At the r²SCAN+U+rVV10 level, trigonal TlSrCrCl6 (P-31c) shows an electrons per atom (filled shells, Tl 6s) of 2.0, a band centre from the valence band top (filled shells, Tl 6s) of -2.93 eV, an electrons per atom (filled shells, Tl 6p) of 0.7, an electrons per atom (filled shells, Cr 3d) of 4.4, a band centre from the valence band top (filled shells, Cr 3d) of -2.47 eV and an electrons per atom (filled shells, Cl 3p) of 5.6.
According to r2SCAN, FeRhSn4 (I422) has an electrons per atom (filled shells, Fe 3d) of 6.8, a band centre from the Fermi level (filled shells, Fe 3d) of -2.73 eV, an electrons per atom (filled shells, Rh 4d) of 8.5, a band centre from the Fermi level (filled shells, Rh 4d) of -3.03 eV, an electrons per atom (filled shells, Sn 5s) of 1.5 and a band centre from the Fermi level (filled shells, Sn 5s) of -7.36 eV.